1. O3≡Si• dangling bond near the SiO$_2$/Si$_{0.75}$Ge$_{0.25}$(110) interface, with the Si$_{0.75}$Ge$_{0.25}$ pseudomorphically strained to Si, 4.3 Å into the amorphous SiO2 from interface 2, total charge 0, reaction: Si-H + HCl → Si-Cl + H2: r²SCAN + harmonic transition-state theory (remark: one path at one site in one model; only H's modes are counted; no tunnelling; not checked against measurements) k$_H$/k$_D$ for the reverse reaction at 125 °C 1.8, k$_H$/k$_D$ for the reverse reaction at 400 °C 1.9